Computed values

crystal  space group  functional  remark  density of states within about 0.4 eV of the Fermi energy [states/eV per atom]  spin polarization ratio near the Fermi energy [%]  largest single-site spin moment (m_max) [μB]  E_mix (ref. Zr2VSe6 and Hf2VSe6, both R-3) [meV per atom]
rhombohedral HfZrVSe6  R3  r2SCAN+D3(BJ)  doubtful: the cells may be in different spin or electronic states, so their differences needn't come from the stated change  0.377  70.33  1.467  -4.302